Calculated properties

crystal	symmetry	theory	result
Zr2Ta4In3C3	C2/c	DFT (r2SCAN)	density of states at the Fermi energy including spin-orbit interaction 0.27 per eV per atom
SnSc₈S₄	I4/m	DFT (r2SCAN)	density of states at the Fermi energy including spin-orbit interaction 0.42 per eV per atom
Pt₃ScCa₂Ge₄	P-4m2	DFT (r2SCAN)	density of states at the Fermi energy including spin-orbit interaction 0.48 per eV per atom
Au₁₂Pd₅Ca₂	R-3m	DFT (r2SCAN)	density of states at the Fermi energy including spin-orbit interaction 0.31 per eV per atom
Sr3Pb3Cu3O8Cl	Pm	r²SCAN+U+rVV10	density of states at the Fermi energy including spin-orbit interaction 0.06 per eV per atom
SnAgSr	Pnma	DFT (r2SCAN)	density of states at the Fermi energy including spin-orbit interaction 0.54 per eV per atom
NiBa₂SbN	P4/mmm	r²SCAN+rVV10	density of states at the Fermi energy including spin-orbit interaction 0.33 per eV per atom
IrTi₄Hf	C2/m	DFT (r2SCAN)	density of states at the Fermi energy including spin-orbit interaction 0.82 per eV per atom; E_coh (SOC) 5.58 eV atom⁻¹
GaZn₂Hf₂	Cmmm	DFT (r2SCAN)	density of states at the Fermi energy including spin-orbit interaction 0.39 per eV per atom
Pt3Zn3Ga	R-3m	DFT (r2SCAN)	density of states at the Fermi energy including spin-orbit interaction 0.26 per eV per atom
Mn₈VHf₃	Cm	DFT (r2SCAN)	density of states at the Fermi energy including spin-orbit interaction 0.63 per eV per atom; E_coh (SOC) 4.15 eV atom⁻¹
AuCuBa₂	Pmc2₁	DFT (r2SCAN)	density of states at the Fermi energy including spin-orbit interaction 0.62 per eV per atom